1. rocksalt BaO with 1 Ba replaced by Mg in a supercell of 16 formula units, sp. gr. R3m, zero applied stress, pseudo-cubic basis with c ≥ b ≥ a: PBEsol on r²SCAN+rVV10 geometries (remark: not checked against measurements) site-averaged aa component of the Ba Born effective charge tensor 2.72 e, mean Born effective charge Z*bb of Ba 2.72 e, mean barium Born dynamical charge along c 2.72 e, site-averaged aa component of the Mg Born effective charge tensor 1.89 e, mean Born effective charge Z*bb of Mg 1.89 e, mean magnesium Born dynamical charge along c 1.89 e
2. (110) BaTiO₃/BaZrO₃ perovskite SL, 1/1 periodicity in cation planes, stress-free P4mm structure, pseudocubic frame with a ≤ b: PBEsol on r²SCAN+rVV10 geometries (remark: not checked against measurements) site-averaged aa component of the Ba Born effective charge tensor 2.74 e, mean Born effective charge Z*bb of Ba 2.74 e, mean barium Born dynamical charge along c 2.82 e, site-averaged aa component of the Zr Born effective charge tensor 6.57 e, mean Born effective charge Z*bb of Zr 6.57 e, mean zirconium Born dynamical charge along c 6.03 e
3. perovskite BaTiO3 with 1 In for Ti and 1 interstitial H in 8 formula units, lowest arrangement found, stress-free, space group P1, pseudocubic axes a ≤ b ≤ c: PBEsol on r²SCAN+rVV10 geometries (remark: not checked against measurements) site-averaged aa component of the Ba Born effective charge tensor 2.79 e, mean Born effective charge Z*bb of Ba 2.82 e, mean barium Born dynamical charge along c 2.79 e, site-averaged aa component of the Ti Born effective charge tensor 6.08 e, mean Born effective charge Z*bb of Ti 5.70 e, mean titanium Born dynamical charge along c 5.43 e